First-principles data

TiN(111), with a full layer of O in the places of the next N, and H on one O in three, N atom (in C5H9N2, which has no bond to the surface; bonded to 3 C; one of 2 alike) of reacted 1,3-dimethylimidazol-2-ylidene (turned into C5H9N2 (with H from the slab, with no bond to the surface)), coverage 1.08 per nm² by r²SCAN ΔSCF on r²SCAN+rVV10 geometries (remark: not checked against measurements; an idealized termination; other products may be lower) => initial-state part of the N 1s shift (relative to N bonded to 3 C in gaseous IMe, after adding the adsorbate-free surface's work function) 2.67 eV